DFT results

HISS run on an interstitial O2 molecule in amorphous InGaZnO4 of low density (5.24 g/cm³), at a site beside a void where it rests at charge 0 as a triplet O2 molecule, with O bonded to no metal, and O bonded to no metal (remark: a learned potential made the glass; not checked against measurements, and a related check on crystals missed; one site in one model) finished: effective U parameter (correlation energy) = -0.87 eV